First-principles data

With PET-OMat-S (machine-learned potential), we obtain for ZrCoZn5 in P4/mmm a mean atomic volume of 16.2 Å^3/atom.

With GGA-PBEsol, we obtain for Al2PSb in P1 a mean atomic volume of 24.5 Å^3/atom.